Computed values

Compound & Space group & System & Theory & Remark & Result \\
\hline
MgCu₃ & Cmmm & on the lattice of MgAg3 & DFT-PBE & - & mean distance to the nearest neighbour 2.896 Å; mean distance from the Cu site to its 12 nearest neighbours 2.961 Å \\
Sc4AlN5 & C2/m & +2% biaxial strain in the (010) plane, other dimensions held & DFT-PBE & - & mean distance to the nearest neighbour 2.214 Å; shortest distance from Sc to its first shell of neighbours 2.227 Å; longest distance from Sc to its first shell of neighbours 2.351 Å \\
LiC & P6̄m2 & - & DFT-PBEsol & doubtful & mean distance to the nearest neighbour 2.153 Å; lattice constant c 3.405 Å; shortest distance from Li to another atom 2.153 Å \\
NbP & P6̄m2 & +1.5% biaxial strain in the (0001) plane, other dimensions held & DFT-PBEsol & - & mean distance to the nearest neighbour 2.545 Å; shortest distance from P to its first shell of neighbours 2.545 Å; longest distance from P to its first shell of neighbours 2.545 Å \\
CuSe & F4̄3m & on the lattice of CuS & DFT-PBEsol & - & mean distance to the nearest neighbour 2.221 Å; mean distance from the Se site to its 4 nearest neighbours 2.221 Å \\
Fe6PtNi & P4/mmm & -1.5% uniaxial strain along [100], other dimensions held & DFT-PBEsol & - & mean distance to the nearest neighbour 2.444 Å; shortest distance from Pt to its first shell of neighbours 2.523 Å; longest distance from Pt to its first shell of neighbours 3.091 Å \\
MgCd₅S₆ & P31m & +3% uniaxial strain along [0001], other dimensions held & DFT-r2SCAN & - & mean distance to the nearest neighbour 2.529 Å; shortest distance from Mg to its first shell of neighbours 2.472 Å; longest distance from Mg to its first shell of neighbours 2.488 Å \\
AgInCr₂O₈ & I4̄ & on the lattice of AgInMo2O8 & DFT-PBE & doubtful & mean distance to the nearest neighbour 1.812 Å; mean distance from the Cr site to its 4 nearest neighbours 1.681 Å \\
SrNi2Ag3 & P6/mmm & +1% biaxial strain in the (0001) plane, other dimensions held & DFT-PBEsol & - & mean distance to the nearest neighbour 2.718 Å; shortest distance from Sr to its first shell of neighbours 3.179 Å; longest distance from Sr to its first shell of neighbours 3.457 Å \\
Ca₂FeI₆ & Fm3̄m & on the lattice of Sr2FeI6 & DFT (LDA) & - & mean distance to the nearest neighbour 2.787 Å; mean distance from the Ca site to its 12 nearest neighbours 3.690 Å \\
Ge2Bi2Te5 & R3m & +2% biaxial strain in the (0001) plane, other dimensions held & rev-vdW-DF2 & - & mean distance to the nearest neighbour 3.013 Å; shortest distance from Ge to its first shell of neighbours 2.877 Å; longest distance from Ge to its first shell of neighbours 2.886 Å \\
TiSnS₄ & P3̄m1 & +1.6% biaxial strain in the (0001) plane, other dimensions held & PBE+D3(BJ) & - & mean distance to the nearest neighbour 2.513 Å; shortest distance from Ti to its first shell of neighbours 2.464 Å; longest distance from Ti to its first shell of neighbours 2.464 Å \\
NbMoS₂Se₂ & - & 2D sheet & DFT-PBE & - & mean distance to the nearest neighbour 2.472 Å; height between the outermost atoms 3.451 Å; lattice constant a 3.344 Å; lattice constant b 5.777 Å; mean distance from the Nb site to its 6 nearest neighbours 2.529 Å \\
Ga₃AlAs₄ & P3m1 & +1.5% uniaxial strain along [0001], other dimensions held & DFT-PBEsol & - & mean distance to the nearest neighbour 2.469 Å; shortest distance from Al to its first shell of neighbours 2.465 Å; longest distance from Al to its first shell of neighbours 2.496 Å \\
Al₄TeSeS₂ & P3m1 & on the lattice of Ga4TeSeS2 & PBE+D3(BJ) & - & mean distance to the nearest neighbour 2.447 Å; mean distance from the Al site to its 4 nearest neighbours 2.478 Å \\
WTiCN & P-3m1 & +1.5% biaxial strain in the (0001) plane, other dimensions held & DFT-PBEsol & - & mean distance to the nearest neighbour 2.171 Å; shortest distance from W to its first shell of neighbours 2.169 Å; longest distance from W to its first shell of neighbours 2.238 Å \\
AuCuPd & P2/m & +1.2% shear strain between [100] and [010] & DFT-PBEsol & - & mean distance to the nearest neighbour 2.588 Å; shortest distance from Au to its first shell of neighbours 2.675 Å; longest distance from Au to its first shell of neighbours 2.899 Å \\
rock-salt TiC & Fm3̄m & on the lattice of TiN & DFT-PBE & - & mean distance to the nearest neighbour 2.124 Å; mean distance from the C site to its 6 nearest neighbours 2.124 Å \\
Ge₃CO₈ & Cmmm & on the lattice of Si3CO8 & DFT-PBEsol & - & mean distance to the nearest neighbour 1.681 Å; mean distance from the Ge site to its 6 nearest neighbours 1.814 Å \\
LaPd₂Sb₂ & P4/nmm & +3.38% shear strain between [110] and [001] & DFT-PBE & doubtful: the cells may differ in a second way, such as a distortion that only some of them made, so their differences needn't come from the stated change & mean distance to the nearest neighbour 2.795 Å; shortest distance from Pd to its first shell of neighbours 2.617 Å; longest distance from Pd to its first shell of neighbours 2.712 Å \\
HfZrO₄ & Cmmm & +3% biaxial strain in the (001) plane, other dimensions held & DFT-PBEsol & - & mean distance to the nearest neighbour 2.110 Å; shortest distance from Hf to its first shell of neighbours 2.103 Å; longest distance from Hf to its first shell of neighbours 2.142 Å \\
WCu & P4/mmm & - & DFT-PBE & - & mean distance to the nearest neighbour 2.642 Å; lattice constant a 2.642 Å; lattice constant c 4.020 Å; mean distance from the Cu site to its 14 nearest neighbours 2.857 Å \\
SbPO5 & Cc & on the lattice of AsPO5 & DFT-PBE & - & mean distance to the nearest neighbour 1.666 Å; mean distance from the Sb site to its 4 nearest neighbours 1.915 Å \\
Pt₂Fe₃ & C2/m & on the lattice of Mn2Fe3 & DFT-PBE & - & mean distance to the nearest neighbour 2.365 Å; mean distance from the Pt site to its 8 nearest neighbours 2.493 Å \\